{"formula": "Sc6Bi2Se11S", "sg": "Pm", "xc": "r²SCAN", "mean interatomic distance between sulfur and its 3 nearest neighbouring atoms [Å]": 2.573, "mean interatomic distance between selenium and its 3 nearest neighbouring atoms [Å]": 2.753}